Calculated properties

When tetragonal Ti5Mo3 intermetallic [P4/mmm] (-2.25% uniaxial strain along [001], other dimensions held) is calculated with PBEsol+DMFT, the maximum PM-phase persistent d-shell moment is 0.184 μB, the largest instantaneous d-shell magnetic moment is 1.759 μB and the quasiparticle mass enhancement is 1.168.
When tetragonal Ta2NbGa2 intermetallic [P4/mbm] is calculated with PBEsol+DMFT, the maximum PM-phase persistent d-shell moment is 0.059 μB, the largest instantaneous d-shell magnetic moment is 1.718 μB and the quasiparticle mass enhancement is 1.037.